Task: estimate the DFT-HSE06 result for an In-on-Mo antisite (InMo) in Bi3InMo2O12 [C2/c].
Answer: trap level E_t − E_v (+3/+1) 0.23 eV, trap depth E_c − E_t (+3/+1) 3.72 eV, trap level E_t − E_v (+1/0) 0.67 eV and trap depth E_c − E_t (+1/0) 3.29 eV

Task: estimate the DFT-r2SCAN result for the In_W + W_In antisite pair in In6WO12 [R-3] (charge: 0).
Answer: energy required to interchange two atoms on nearby lattice sites 1.62 eV

Task: estimate the DFT-r2SCAN result for the (001) surface of LaRu2As2 [I4/mmm] (ending in half a plane of La over As).
Answer: average surface stress (f_xx + f_yy)/2 (positive in tension) 0.7 N/m

Q: What does r2SCAN with HSE06 band edges give for a substitutional Mg impurity at the Al site (MgAl) in Zn2AlO2N [Cmc2_1] (in equilibrium with the competing phases the host would decompose into) (remark: further charges may be stable)?
A: The E_f(q = 0, E_F = E_VBM) is 2.47 eV and the E_f(q = -1, E_F = E_VBM) is 3.91 eV.

Q: What does r2SCAN with HSE06 band edges give for a native O interstitial (O_{i}) in Ca2SnO4 [Pbam]?
A: The number of unpaired spins in charge state +2 is 0.00, the number of unpaired spins in charge state +1 is 1, the number of unpaired spins in charge state 0 is 0.00 and the number of unpaired spins in charge state -2 is 0.00.

Q: What does DFT-HSE06 give for a random alloy of GaP0.491As0.509 [F-43m]?
A: The computed electronic band gap is 2.0 eV.

Task: estimate the DFT-r2SCAN result for a randomly substituted solid solution of Cr1.5Ta1.5B4 [Immm].
Answer: mixing enthalpy ΔH_mix 60.9 meV/atom, interaction parameter Ω 0.568 eV per shared site, crystal density 9.89 g/cm3 and departure of the cell volume from Vegard's law (positive if larger) 2.3 %

Task: estimate the r2SCAN with HSE06 band edges result for a Si-on-Be antisite (SiBe) in chalcopyrite BeSiP2 (growth conditions most conducive to defect formation) (remark: further charges may be stable).
Answer: E_f(q = +2, E_F = E_VBM) -1.44 eV and E_f(q = +1, E_F = E_VBM) 0.10 eV